DFT results

trigonal ZnSrLiF6 (P312, trigonal) (+1.5% (0001) biaxial strain) was studied in HSE06, where its atomic volume equals 14 Å³/atom.

Within LDA, InSiCN (P3m1) is found to have an atomic volume of 12 Å³/atom.